First-principles data

- Zr3TeS2 [R32]: r2SCAN meta-GGA volume 20.2 Å³/atom
- orthorhombic SnGeO4 [No. 31], neutral Ge vacancy, 24 atoms per supercell, pure elements as reference: GGA-PBEsol formation energy 11.64 eV